{"formula": "C17H10Br2O4S", "sg": "P-1, #2", "xc": "r²SCAN+rVV10", "occupation n_3p per S atom": 1.7, "mean energy of the filled sulfur 3p states measured from the valence band edge [eV]": -7.00, "occupation n_4p per Br atom": 5.0, "mean energy of the filled bromine 4p states measured from the valence band edge [eV]": -2.19}
{"formula": "Cs3AmF8", "sg": "I4/mmm, #139", "xc": "r²SCAN", "occupation n_5p per Cs atom": 5.9, "mean energy of the filled cesium 5p states measured from the valence band edge [eV]": -5.16, "occupation n_6d per Am atom": 1.1, "mean energy of the filled americium 6d states measured from the valence band edge [eV]": -3.06, "occupation n_5f per Am atom": 5.5, "mean energy of the filled americium 5f states measured from the valence band edge [eV]": -1.72}
{"formula": "Y2Ag2Al3", "sg": "C2/m, #12", "xc": "r²SCAN", "occupation n_4d per Y atom": 2.1, "occupied Y 4d band centre relative to EF [eV]": -1.85, "occupation n_4d per Ag atom": 9.7, "occupied Ag 4d band centre relative to EF [eV]": -5.57, "occupation n_3p per Al atom": 2.5, "occupied Al 3p band centre relative to EF [eV]": -2.71}
{"formula": "YSb5O12", "sg": "R-3m, #166", "xc": "r²SCAN", "occupation n_4d per Y atom": 1.0, "mean energy of the filled yttrium 4d states measured from the valence band edge [eV]": -2.55, "occupation n_5s per Sb atom": 1.0, "mean energy of the filled antimony 5s states measured from the valence band edge [eV]": -6.41, "occupation n_5p per Sb atom": 1.2, "mean energy of the filled antimony 5p states measured from the valence band edge [eV]": -3.88}
{"formula": "EuZn2", "sg": "Imma, #74", "xc": "r²SCAN", "occupation n_5d per Eu atom": 2.3, "occupied Eu 5d band centre relative to EF [eV]": -2.22, "occupation n_4f per Eu atom": 6.8, "occupied Eu 4f band centre relative to EF [eV]": -0.46, "occupation n_3d per Zn atom": 10, "occupied Zn 3d band centre relative to EF [eV]": -7.33}
{"formula": "CaLaNi8B2", "sg": "P6/mmm, #191", "xc": "r²SCAN", "occupation n_5d per La atom": 2.6, "occupied La 5d band centre relative to EF [eV]": -2.63, "occupation n_4f per La atom": 0.3, "occupied La 4f band centre relative to EF [eV]": -1.66, "occupation n_3d per Ni atom": 8.9, "occupied Ni 3d band centre relative to EF [eV]": -1.97}
{"formula": "ScRu3Ga2", "sg": "Cmmm, #65", "xc": "r²SCAN", "occupation n_3d per Sc atom": 1.8, "occupied Sc 3d band centre relative to EF [eV]": -2.25, "occupation n_4d per Ru atom": 7.4, "occupied Ru 4d band centre relative to EF [eV]": -2.06, "occupation n_4s per Ga atom": 1.0, "occupied Ga 4s band centre relative to EF [eV]": -7.16}
{"formula": "K6CrP4", "sg": "P63mc", "xc": "r²SCAN+rVV10", "occupation n_3p per K atom": 6.0, "mean energy of the filled potassium 3p states measured from the valence band edge [eV]": -14.50, "occupation n_3d per Cr atom": 5.1, "mean energy of the filled chromium 3d states measured from the valence band edge [eV]": -2.14, "occupation n_3p per P atom": 4.3, "mean energy of the filled phosphorus 3p states measured from the valence band edge [eV]": -1.45}
{"formula": "MgPd6As2", "sg": "C2/m", "xc": "r²SCAN", "occupation n_4d per Pd atom": 9.3, "occupied Pd 4d band centre relative to EF [eV]": -3.02, "occupation n_4s per As atom": 1.7, "occupied As 4s band centre relative to EF [eV]": -11.88, "occupation n_4p per As atom": 3.5, "occupied As 4p band centre relative to EF [eV]": -4.84}
{"formula": "FrLiAt2", "sg": "P4/nmm", "xc": "r²SCAN+rVV10", "occupation n_6p per At atom": 5.7, "mean energy of the filled astatine 6p states measured from the valence band edge [eV]": -1.30}
{"formula": "La2Au4AlGe3", "sg": "P-4m2, #115", "xc": "r²SCAN", "occupation n_5d per La atom": 2.2, "occupied La 5d band centre relative to EF [eV]": -2.68, "occupation n_4f per La atom": 0.2, "occupied La 4f band centre relative to EF [eV]": -1.93, "occupation n_5d per Au atom": 9.5, "occupied Au 5d band centre relative to EF [eV]": -5.45}
{"formula": "HfZr2NiRu2Al3", "sg": "Amm2, #38", "xc": "r²SCAN", "occupation n_5d per Hf atom": 3.0, "occupied Hf 5d band centre relative to EF [eV]": -2.50, "occupation n_4d per Zr atom": 3.0, "occupied Zr 4d band centre relative to EF [eV]": -2.36, "occupation n_3d per Ni atom": 8.9, "occupied Ni 3d band centre relative to EF [eV]": -2.26}